Computed values

With DFT-LDA, we obtain for t-ZrO2:Gd (P42/nmc) with 12.5% Gd on the cation sublattice and 3.12% charge-compensating V_O on the O sublattice (epitaxially strained to the (111) plane of the polar phase at +2% biaxial strain, in its own lowest-energy orientation, single Zr28Gd4O62 SQS) (remark: not checked against measurements; the tetragonal cell is distorted, and is tetragonal only on average) a mean optical permittivity of 5.37.
Calculations on a Si atom (in H4NSi; bonded to 2 H and N, and to O of the surface) of the adsorbed product of the step O-SiH2(NEt2)* + NH3 → O-SiH2(NH2)* + HNEt2 (earlier: SiH2(NEt2)2 binds at O-H and loses NEt2 as HNEt2) on α-cristobalite SiO2(101) with 4.9 single silanols per nm² (coverage 0.61 per nm²) with r²SCAN on r²SCAN+rVV10 geometries (remark: the product may have lower forms) yield a Bader charge of Si (ground state) of 2.91 e, a Bader charge of Si (with the core hole, counting its charge) of 2.58 e and an adsorbate's gain of Bader electrons with the core hole (which overstates the charge transfer) of 0.23.
Calculations on the recoil ejection of N from the surface of rearranged form of bare β-Si3N4(0001) (N knocked outward at 0° to the surface normal, starting 0.46 Å below the highest atom, 3 N-Si bonds to the substrate, 1.50 nm² supercell at 0 K) with r²SCAN+rVV10 on r²SCAN geometries (remark: not checked against measurements) yield a frozen-atom removal energy (to take neutral N far away with every atom frozen) of 9.41 eV.
With r²SCAN+rVV10, we obtain for a 4-layer stack of H-MoTe2 in AbA BcB AbA BaB stacking (atomic planes listed from the bottom, A/B/C for anions and a/b/c for cations) a spacing between the facing atomic planes of layers 1 and 2 (from the bottom) of 3.568 Å, a spacing between the facing atomic planes of layers 2 and 3 (from the bottom) of 3.566 Å and a spacing between the facing atomic planes of layers 3 and 4 (from the bottom) of 3.528 Å.
With ωB97M-V//ωB97X-D3(BJ), we obtain for the gas-phase dissociation SnF2Br2⁻ → SnF2Br + Br⁻ (remark: not checked against measurements) a dissociation energy at 0 K of 2.35 eV.
Calculations on aqueous [CrF4]²⁻ (square planar, quintet) with B3LYP-D4/C-PCM with no outer waters yield a highest harmonic wavenumber of 455 cm-1.
With HSE06-D3(BJ) on r²SCAN+rVV10 geometries, we obtain for free-standing monolayer h-BN with a six-atom hole (one ring) whose 6 rim atoms each carry one H (in a periodic sheet of 72 atoms) a computed gap between the filled and empty levels at Γ of 5.62 eV.
With ωB97X-D3(BJ), we obtain for gaseous RuO(OH)⁺ (singlet, cation of: hydroxooxoruthenium) a zero-point energy of 0.450 eV.
With optB88-vdW//r²SCAN+rVV10, we obtain for tricarbonyl(cycloheptatriene)molybdenum adsorbed on a full inhibitor layer of butanethiol (bound by BuSH → C4H9S* + ½ H2; 5.9 per nm²), less one molecule per cell, on bare Mo(110) (1.54 nm² cell) (remark: not checked against measurements) a molecular adsorption energy (negative if bound) of -0.91 eV.
Calculations on the reaction HI* + Cl* → HCl* + I* on Rh(111) with rev-vdW-DF2 (remark: not checked against measurements) yield a reaction energy (each species adsorbed separately) of -0.51 eV.
With GGA-PBEsol, we obtain for interstitial B at the (211) twin boundary in θ-CuAl2 (1.36 solute atoms per nm²) (remark: not checked against measurements; may include another fault beside the boundary) a segregation energy from the same sort of site in bulk CuAl2 (negative if bound) (most stable site) of -0.64 eV.
With r²SCAN, we obtain for a Ga atom (bonded to 4 O; 3.21 Å from the defect) at an O vacancy holding one H (charge +1; as H on metal; the missing O was bonded to 3 Ga; nearest metals Ga at 1.8 Å, Ga at 2.0 Å, Ga at 2.3 Å, Ga at 3.1 Å and Ga at 3.2 Å) in amorphous Ga2O3 (a-Ga2O3) (remark: such values missed their lab check; a learned potential made the glass) a quadrupole coupling C_Q of ⁷¹Ga of 18.1 MHz and a field-gradient asymmetry η of 0.79.